* CH3CH2CHC adsorbed on the Si-terminated C54 TiSi2(111) surface: RPBE//rev-vdW-DF2 (remark: the same calculation in rev-vdW-DF2 missed its lab check) ΔE_form (ref. CH4(g) and H2(g)) 4.56 eV
* interstitial H2 molecule in amorphous In-Ga-Zn oxide (In:Ga:Zn = 2:1:3), site-averaged next to voids, Fermi level at E_c, reference state: gaseous H2: DD-PBE0 (remark: a learned potential made the glass; not checked against measurements) energy to form the defect with net charge 0 and H2 intact 0.32 eV
* ZnCl adsorbed on Ni(111): r2SCAN+rVV10//rev-vdW-DF2 (remark: the same calculation in rev-vdW-DF2 missed its lab check) reaction energy of formation from solid zinc, gaseous HCl and gaseous H2 -1.59 eV
* F on O's site in amorphous InGaZnO4, at an O site originally bonded to Ga at 1.82 Å, Zn at 2.01 Å, In at 2.11 Å, Fermi level at the conduction band minimum, against ½F2 and ½O2: HSE06 (remark: a learned potential made the glass; not checked against measurements; one site in one model; the ion has left its site, so it's more like an interstitial near a neutral vacancy) formation energy in charge state -1 0.09 eV
* NH* on Ir(211): rev-vdW-DF2 (remark: this method missed its lab check) ΔE_form (ref. NH3(g) and H2(g)) -0.43 eV
* CF3CO adsorbed on Rh(111) precovered with 4.0 N per nm², 1.01 nm² cell: optB88-vdW//rev-vdW-DF2 (remark: the same calculation in rev-vdW-DF2 missed its lab check on clean surfaces) formation energy with H2O(g), CH4(g), HF(g) and H2(g) as reference species 3.71 eV, change in adsorbate binding energy from the clean surface (positive = weakened, negative = strengthened) 0.22 eV
* SiN(C(CH3)(NCH3))(CH3) adsorbed on Si-terminated MnP-type RhSi(011) (axes b < a < c): RPBE//rev-vdW-DF2 (remark: the same calculation in rev-vdW-DF2 missed its lab check) formation energy with CH4(g), NH3(g), SiH4(g) and H2(g) as reference species 3.85 eV
* one N atom replacing one O atom in amorphous In-Ga-Zn oxide (In:Ga:Zn atomic ratio 2:2:1), mean over sites, Fermi level at the conduction band minimum, against ½N2 and ½O2: HISS (remark: a learned potential made the glass; not checked against measurements, and a related check on crystals missed) formation energy in charge state +1 6.27 eV, formation energy in charge state -1 3.74 eV
* oxygen interstitial in a-In2O3, mean over sites, E_F = E_c, versus ½O2: r2SCAN (remark: a learned potential made the glass; not checked against measurements, and a related check on crystals missed) formation energy in charge state 0 0.69 eV, formation energy in charge state -2 -0.03 eV
* Al(acac)(CH3)(ads) on Mo(110), acac: acetylacetonate: r2SCAN+rVV10//rev-vdW-DF2 (remark: the same calculation in rev-vdW-DF2 missed its lab check) reaction energy to form it from solid aluminum and gaseous CH4, H2O and H2 1.51 eV
* amorphous indium gallium zinc oxide (In:Ga:Zn = 5:1:6 in atomic ratio) with interstitial oxygen, Fermi energy at the conduction band edge, ½O2 reference, site relaxing to an O–O peroxide dimer in the 0 charge state, with Ga at 1.88 Å and Zn at 1.98 Å on one end, two Zn at 1.98 and 2.01 Å on the other: HSE06 (remark: a learned potential made the glass; not checked against measurements, and a related check on crystals missed; a single hole may be bound too weakly; one site in one model; includes a lasting rearrangement of the glass) formation energy in charge state -1 0.43 eV
* CH3C(CH2)NH adsorbate on NiSi2(111), Si-terminated: r2SCAN+rVV10//rev-vdW-DF2 (remark: the same calculation in rev-vdW-DF2 missed its lab check) ΔE_form with CH4, NH3 and H2 gases as the energy reference 2.34 eV
* CCCCC adsorbed on Ru(0001): r2SCAN+rVV10//rev-vdW-DF2 (remark: the same calculation in rev-vdW-DF2 missed its lab check) ΔE_form (ref. CH4(g) and H2(g)) 8.11 eV
* cyclo[CH2CH2CH2CH2CH](ads) on NiSi(111), Ni/Si-terminated: RPBE//rev-vdW-DF2 (remark: the same calculation in rev-vdW-DF2 missed its lab check) ΔE_form (ref. CH4(g) and H2(g)) 4.13 eV
* CH2N adspecies on the Si-terminated (011) surface of IrSi (cell axes b < a < c): optB88-vdW//rev-vdW-DF2 (remark: the same calculation in rev-vdW-DF2 missed its lab check) ΔE_form with CH4, NH3 and H2 gases as the energy reference 1.42 eV
* N on O's site in amorphous In-Ga-Zn oxide (In:Ga:Zn = 1:2:1), at an O site originally bonded to Ga at 1.84 Å, Ga at 1.93 Å, In at 2.10 Å, Zn at 2.30 Å, Fermi level at the conduction band minimum, against ½N2 and ½O2: DD-PBE0 (remark: a learned potential made the glass; not checked against measurements, and a related check on crystals missed; one site in one model) formation energy in charge state +1 5.60 eV, formation energy in charge state -1 2.58 eV